formula; theory; ideal work of separation [J/m2]; metal–substrate work of adhesion W_a (not exceeding 2σ_metal) [J/m2]; contact angle (CA) [°]; film–substrate separation [Å]
Pb(001) bonded to C40-type TaSi2(10−11); r2SCAN+rVV10; 1.42; 0.93; 0; 1.90